DFT results

| Crystal | Symmetry | System | Functional | Remark | Result |
|---|---|---|---|---|---|
| Ga₃Te₂Se | Cm, No. 8 | 2D sheet, 1 layer thick | r²SCAN+D3(BJ) | doubtful | E_vac − E_VBM 5.43 eV |
| RuCo2NiSi8 | P4/mmm | Al substituting for Co, 1 in 4 | DFT (PBEsol) | - | energy of substitution 2.24 eV |